Simulation summary

Crystal	Symmetry	Case	Functional	Result
monoclinic LaTiTaO$_{6}$	No. 5	-	DFT-r2SCAN	refractive indices for light polarised (at θ = 60° from z and φ = 0° from x) 1.994; refractive indices for light polarised (along b) 2.198; refractive indices for light polarised (at θ = 30° from z and φ = 180° from x) 2.231
paraelectric SbSI	-	T = 300 K	r2SCAN+rVV10	cubic forces at classical thermal displacements percent of harmonic 17; four phonon percent of heat carrying phonons scattering 14; tunnelling percent of conductivity 7